DFT results

SnSe₂ bilayer with antiparallel layers shifting laterally from AbC AcB to AbC BaC stacking order, vertical pressure Pz = 1 GPa, site labels in bottom-up order, uppercase anions by rev-vdW-DF2 (remark: not checked against measurements) -> in-plane lattice constant held at the single-layer value 3.838 Å, change in the electrostatic potential step (top vacuum minus bottom vacuum) -78.2 mV, switchable 2D sheet polarization (half the size of the change in dipole per area normal to the plane) 0.346 pC/m, C11 (2D, monolayer) 62.0 N/m, C12 (2D, monolayer) 14.7 N/m
gas-phase reaction Sc(NMe2)3 → Sc(NMe2)2 + NMe2 by r2SCAN-D4//PBE0-D3(BJ) (remark: not checked against measurements) -> bond dissociation enthalpy at 298 K 339.1 kJ/mol
C (space group Fd-3m), N on C's site next to O on C's site, charge +1, atom: N with 3 C at 1.46 Å, part of the defect by PBEsol ΔSCF on r2SCAN geometries (remark: such values missed their lab check) -> N 1s XPS chemical shift vs. N on the C site (q = +1) -3.28 eV
polar Pca2₁ Hf₀.₅Zr₀.₅O₂ containing Mn on 9.38% of cation sites together with compensating O-site vacancies on 4.69% of O sites, zero stress, single Zr₁₅Hf₁₄Mn₃O₆₁ SQS, homogeneous polarization switching via the tetragonal phase by r2SCAN+rVV10 (remark: not checked against measurements; the tetragonal structure is distorted; the reversed state isn't stable) -> barrier to the t-phase 12.8 meV per formula unit
tBuCOOH adsorbed on Si0.5Ge0.5(100)-(2×1), with one H on each dimer atom, adsorbed as the whole molecule, 0.82 per square nanometre by ωB97M-V//r2SCAN+rVV10 (remark: not checked against measurements; one random arrangement of the alloy; at best metastable, as a reacted form is lower in r2SCAN+rVV10) -> energy of adsorption, negative when adsorption is favorable -0.48 eV
wurtzite AlN (space group P63mc), C on Al's site, charge 0, spin 1/2, about Cs symmetry, nucleus: N with 1 C at 1.49 Å and 3 Al at 1.94 to 2.00 Å, 1.49 Å from the atom with the most spin, mean of 2 alike by PBEsol on HSE06 geometries -> ¹⁴N isotropic hyperfine coupling constant -1.87 MHz, nitrogen-14 anisotropic hyperfine parameter (A∥ − a)/2 2.74 MHz, CQ(¹⁴N) 3.09 MHz, atomic spin population (Voronoi partitioning) 0.055 electrons
the reaction Mo(NH)Br* + H* → Mo(NH)* + HBr* on Mo/N-terminated β-Mo2N(001) by rev-vdW-DF2 (remark: this method missed its lab check; probably too high; only an estimate, as no saddle converged; the top lies below the separated reactants or products) -> activation energy Ea (reference: reactants adsorbed separately) 2.79 eV
the gas-phase dissociative electron attachment e⁻ + SiFCl2Br → SiFCl2 + Br⁻ by ωB97M-V//ωB97X-D3(BJ) (remark: not checked against measurements) -> reaction threshold energy from thermochemistry at 0 K 0.80 eV
a-InGaZnO₄ (low density, 4.75 g/cc), In atom (bonded to 5 O at 2.08 to 2.41 Å), non-defective cell, melt-quench realization 8 by HSE06 on r2SCAN geometries (remark: such values missed their lab check, which had only other elements; a learned potential made the glass) -> ¹¹⁵In NMR quadrupolar coupling parameter C_Q -168 MHz
supported Ag_5 cluster on a single layer of WS₂, lowest-energy isomer identified, without surface reaction by rev-vdW-DF2 (remark: the same calculation in r2SCAN+rVV10 missed its lab check; the program warned about an electronic state; a cluster changed between flat and heaped in this method; the flat form isn't level) -> energy gain per atom on clustering of isolated adatoms (positive if clustering is favourable) 0.97 eV, ΔE for detaching one adatom to infinite separation on the surface 1.26 eV, ΔE per atom relative to bulk metal 1.22 eV, cluster binding energy per atom with respect to atoms in vacuum (> 0 if bound) 1.55 eV, splitting energy into 3-atom + 2-atom adsorbed clusters 1.40 eV
gaseous InCl2(NEt2) by PBE0-D3(BJ) -> minimum In-Cl distance from the central atom to a ligand 2.310 Å, longest center-to-ligand In-Cl distance 2.324 Å, In-L bond length (L bound through N) 1.996 Å, IAO partial charge of the central In atom 0.99 e, QTAIM atomic charge q(In) at the central atom 1.60 e
single copper adatom on copper (100) with tungsten on a quarter of the top-layer lattice sites by PBEsol (remark: the added element's arrangement is assumed) -> minimum adatom–Cu distance in the ground-state adsorption geometry 2.40 Å, height above the topmost atom of the clean surface at the most stable adsorption site 1.51 Å, atoms-in-molecules (AIM) charge at the lowest-energy site -0.09 e, adatom spin moment magnitude (Hirshfeld) at the preferred adsorption site 0.00 μ_B
monoclinic (P21/c) Hf0.5Zr0.5O2 with Lu on 6.25% of the cation sites and Ta on 6.25% of the cation sites, stress-free, one quasi-random Hf14Zr14Lu2Ta2O64 cell by HSE06 (remark: not checked against measurements) -> shortest axis of the pseudocubic unit cell 5.142 Å, second-longest pseudocubic lattice parameter 5.186 Å, largest pseudocubic lattice parameter 5.316 Å
amorphous Si₃N₄ with 4.3×10¹⁴ cm⁻² NH₂ and 4.3×10¹⁴ cm⁻² NH, reaction [C5H7O2]* + HfCp(NMe2)3 → NMe2* + [C5H7O2]Hf(C5H5)(NMe2)2 (HfCp(NMe2)3 = (cyclopentadienyl)tris(dimethylamido)hafnium) at a full inhibitor layer of acetylacetone (enol) (bound by Hacac + NH2* → C5H7O2* + NH3; 3.4 per nm²), lateral cell area: 1.16 nm² by r2SCAN+rVV10 (remark: not checked against measurements; a structure isn't fully relaxed; from a constrained structure, not a true saddle; its edge-sharing tetrahedra may be unusually reactive; one patch of a glass that a learned potential made; other bonds change too; the slab has a lower form) -> TS energy relative to separated reactants 4.63 eV, barrier height measured from the adsorbed state 5.34 eV
neutral In atom interacting with a neutral Os atom in vacuum, lowest-energy state found, with respect to the isolated atoms by scalar-relativistic LDA (remark: not checked against measurements; lacks spin-orbit coupling, which matters here) -> V(r = 1.1 Å) 178.2 eV, V(r = 1.2 Å) 114.5 eV, V(r = 1.3 Å) 73.60 eV, V(r = 1.4 Å) 47.20 eV, V(r = 1.5 Å) 30.09 eV, V(r = 1.6 Å) 18.77 eV
amorphous multicomponent oxide with In, Ga and Zn cations in a mole ratio of 1:3:6, O atom (bonded to 2 In, 1 Ga and 1 Zn; 3.51 Å from the defect) at an O vacancy (charge +2; the missing O was bonded to 1 Ga and 3 Zn; nearest metals Zn at 2.1 Å, Zn at 2.4 Å, Ga at 2.5 Å, Ga at 2.9 Å and Zn at 3.2 Å) by r2SCAN (remark: such values missed their lab check; a learned potential made the glass; the structure isn't a minimum in HSE06; includes a lasting rearrangement of the glass) -> C_Q(¹⁷O) -2.11 MHz, quadrupolar asymmetry 0.78